Simulation summary

When a La_Hf center in monoclinic hafnium(IV) oxide (charge -1) is calculated with DFT-PBEsol, the lanthanum–oxygen separation for the 4th to 5th closest neighbouring oxygen atoms is 2.39 angstrom, the k_stretch(La–O) for the 4th–5th nearest O is 3.5 eV/Å², the lanthanum–oxygen separation for the 6th to 7th closest neighbouring oxygen atoms is 2.41 angstrom and the k_stretch(La–O) for the 6th–7th nearest O is 3.3 eV/Å². We ran DFT-r2SCAN on La on Zn's site in ZnInGaO4 (R3m) (ordered model, charge +1) and found that its shortest La–O interatomic distance is 2.21 angstrom, its k_stretch(La–O) for the nearest O is 8.9 eV/Å², its 2nd to 4th shortest La–O interatomic distance is 2.27 angstrom, its La–O stretching force constant for the 2nd to 4th nearest O atoms is 7.7 eV/Å², its separation between lanthanum and its 5th closest neighboring oxygen atom is 2.55 angstrom and its spring constant along the line from lanthanum to the 5th closest oxygen atom is 2.0 eV/Å².